First-principles data

Q: What does Boltzmann transport at a constant relaxation time (r2SCAN's bands fitted to HSE06's, with spin-orbit coupling) give for As2TeSe2 (C2/m) (temperature: 600, bands: hse06, doping: 19)?
A: The thermopower at n = 10¹⁹ cm⁻³ and T = 600 K within the constant scattering time approximation is -288 μV K⁻¹, the electron conductivity effective mass at 600 K and a carrier concentration of 10¹⁹ cm⁻³ is 0.22 m₀, the complexity factor at 600 K under 10¹⁹ cm⁻³ electron doping is 3.0, the (S²σ)_max for electron doping (CRTA, τ = 10 fs, T = 600 K) is 15.5 μW/(cm K²), the doping-optimised n-type power factor along the most favourable axis at 600 K for a 10 fs scattering time is 48.1 μW/(cm K²) and the n-type power factor anisotropy at 600 K (best-axis peak over worst-axis value at the same doping) is 3.2.

Q: What does r2SCAN, from the Fermi surface give for LaHfN2 (R-3m)?
A: The ⟨ħω_p⟩ is 5.29 eV.

Q: What does DFT (PBEsol) give for Zr5In4 (P6_3/mcm)?
A: The atomic volume is 21.7 A^3/atom.

Task: estimate the r2SCAN meta-GGA result for YZr4N6 (Cmcm).
Answer: absolute reflectance anisotropy between polarizations at 633 nm 13 points, average interband ε_2 from 800 to 2500 nm 8.8, average C_abs/V of a small sphere in water (λ = 700–1350 nm) 14.8 μm² per μm³ and average C_abs/V of a small sphere in water (λ = 400–700 nm) 2.9 μm² per μm³

Task: estimate the r2SCAN meta-GGA result for Cu6FeSnS8 (F-43m).
Answer: inverse absorption coefficient α⁻¹ at 30.4 nm from time-dependent density functional theory 47.9 nm, inverse absorption coefficient α⁻¹ at 58.4 nm from time-dependent density functional theory 13.1 nm, reflectivity at 30.4 nm (TDDFT) 0.26 % and reflectivity at 58.4 nm (TDDFT) 9.5 %

Q: What does r2SCAN+U, Reuss's bound at 300 K give for Y4NiMn3O12 (P-1)?
A: The bulk modulus at 300 K (Reuss average, r2SCAN+U) is 175.9 GPa.

Task: estimate the vdW-DF-cx result for GeAs4Te7 (P-3m1).
Answer: theoretical density 6.48 g/cm3 and energy above the lowest-energy combination of other phases 0 meV/atom

Q: What does r2SCAN meta-GGA give for Ag2MgGeO4 (I-4)?
A: The atomic volume is 13.7 A^3/atom.

Q: What does r2SCAN+U give for BeGeN2 (112) (I-42d) (remark: may be polar)?
A: The surface energy σ is 3.16 J/m².

Q: What does Boltzmann equation in r2SCAN give for Ca4NiO6 (R-3c)?
A: The Wigner coherence term as a fraction of the total lattice thermal conductivity at 300 K (r2SCAN, Boltzmann transport) is 10.78 %, the maximum-to-minimum directional phonon thermal conductivity ratio at 300 K from the r²SCAN functional is 1.29, the lowest directional κ_L at 300 K (r2SCAN) is 4.80 W m-1 K-1, the r2SCAN average phonon linewidth-to-frequency ratio at 300 K is 1.6 % and the average lattice thermal conductivity at 300 K from the Boltzmann transport equation with r2SCAN is 5.26 W m-1 K-1.

Q: What does r2SCAN meta-GGA give for BaPd4Sn2 (310) (I4/mcm)?
A: The surface energy σ is 0.87 J/m².

Task: estimate the Boltzmann equation in PET-MAD, on a structure that the potential relaxed and DFT didn't result for Zn2SiTe4 (I-4) (temperature: 300).
Answer: average lattice thermal conductivity at 300 K from the Boltzmann transport equation with a machine-learned potential 5.77 W m-1 K-1, maximum directional lattice thermal conductivity κ_lat at T = 300 K (BTE with MLIP force constants) 6.32 W m-1 K-1, lattice thermal conductivity along the least conductive direction at 300 K (BTE, machine-learned potential) 4.67 W m-1 K-1, ratio of κ_L along the most conductive direction to that along the least conductive at 300 K (Boltzmann transport, ML interatomic potential) 1.35, Tr(κ_L)/3 of the isotope-pure crystal at 300 K from the phonon Boltzmann equation with an ML interatomic potential 5.98 W m-1 K-1 and phonon ⟨Γ/ω⟩ at 300 K (MLIP, BTE) 0.87 %

Task: estimate the r2SCAN+rVV10 result for Sn3Se4 (R-3m).
Answer: net spin moment 0.00 μ_B/atom

In experiments on TaON (P21/c), the band gap is 2.4 eV (powder, metal-loaded photocatalyst).
Task: estimate the HSE06 hybrid DFT result for beta-TaON (P21/c).
Answer: theoretical band gap E_g 3.14 eV

Q: What does r2SCAN meta-GGA give for Ca2(O2)Cl2 (C2/m)?
A: The atomic volume is 19.9 A^3/atom.

Task: estimate the HSE06 hybrid DFT result for CuGeAsTe (R3m).
Answer: net spin moment 0.00 μ_B/atom